| Crystal | Space group | Theory | Remark | ΔHf [eV/atom] | expt. |
|---|---|---|---|---|---|
| perovskite ScVO3 | - | GAM | doubtful: it includes the strain energy of another functional's geometry | -2.40 | - |
| NbCoP (niobium cobalt phosphide) | Pnma | SevenNet-l3i5 (machine-learned potential) | - | -0.92 | - |
| LaScPd10Ge4 (lanthanum scandium palladium germanide) | C2/m | PET-MAD-S 1.6 (machine-learned potential) | - | -0.63 | - |
| TiPt2Cu intermetallic | I4/mmm | MACE-MPA-0 (machine-learned potential) | - | -0.77 | - |
| Ni8Zn5HgGe2 (nickel zinc mercury germanide) | Cmmm | DFT-PBEsol | - | -0.20 | - |
| Hf4TiN5 (hafnium titanium nitride) | I4/m | MS1 | doubtful: it includes the strain energy of another functional's geometry | -1.74 | - |
| PdAuAg4 intermetallic | C2/m | DFT-HSE06 | doubtful: it includes the strain energy of another functional's geometry | -0.10 | - |
| Y4Zn3Sn | R-3m | WC | doubtful: it includes the strain energy of another functional's geometry | -0.45 | - |
| Sc5Al3N8 (scandium aluminum nitride) | Pmmm | DFT (LDA) | doubtful: it includes the strain energy of another functional's geometry | -1.98 | - |
| NbPtSi (niobium platinum silicide) | Pnma | DFT-r2SCAN | - | -0.86 | - |
| Mg5ZnGa4 | P4/mmm | rMS-RPBEl | doubtful: it includes the strain energy of another functional's geometry | -0.13 | - |
| VW4Sn intermetallic | Amm2 | PET-MAD-S 1.6 (machine-learned potential) | - | 0.27 | - |
| Cd5HgS3Se3 | Cm | DFT (LDA) | doubtful: it includes the strain energy of another functional's geometry | -0.54 | - |
| HgZn4S2Te3 | Cm | DFT-PBEsol | - | -0.45 | - |
| Sc2TeS | R3m | DFT-HSE06 | doubtful: it includes the strain energy of another functional's geometry | -1.68 | - |
| In2GeTe6 | C2/c | SevenNet-0 (machine-learned potential) | - | -0.19 | - |
| Ba3Sr2In4 intermetallic | P-3m1 | WC | doubtful: it includes the strain energy of another functional's geometry | -0.48 | - |
| YAgTeS | Cmm2 | WC | doubtful: it includes the strain energy of another functional's geometry | -1.12 | - |
| CaZrNi2Sb2 | R3m | DFT-PBEsol | - | -0.76 | - |
| Mn3SnC | Cmcm | SevenNet-l3i5 (machine-learned potential) | - | -0.03 | - |
| Lu4Te2SeS | P2/m | DFT-r2SCAN | - | -1.62 | - |
| As4O2SeS3 | Cm | SevenNet-0+D3(BJ) (machine-learned potential) | - | -0.45 | - |
| Zr6MoAg intermetallic | C2/m | DFT-PBEsol | doubtful: it relaxed to a cell whose proportions differ from the given one's by over 8% | -0.03 | - |
| Ba3SrIr2O8 (barium strontium iridium oxide) | Amm2 | DFT-r2SCAN | - | -2.15 | - |
| potassium hexachloroniobate(IV) | P-3m1 | DFT-PBEsol | - | -1.63 | K2NbCl6 (Fm-3m): formation enthalpy -1594 kJ/mol |
| Sn2WMoS8 (tin tungsten molybdenum sulfide) | P-6m2 | DFT-HSE06 | doubtful: it includes the strain energy of another functional's geometry | -0.39 | - |
| YHfPt4Ga2 intermetallic | P-6m2 | DFT-r2SCAN | - | -1.10 | - |
| chalcopyrite AgAlS2 | I-42d | GAM | - | -0.46 | - |
| CrB-type YGe | Cmcm | PBEsol+D3(BJ) | - | -1.06 | - |
| Sn2PbGeSeTe3 | Pm | DFT (LDA) | doubtful: it includes the strain energy of another functional's geometry | -0.26 | - |
| barium metatantalate | C2/m | DFT-PBEsol | - | -3.01 | - |
| Ni6TiSiGe3 | P-6m2 | MACE-MPA-0 (machine-learned potential) | - | -0.45 | - |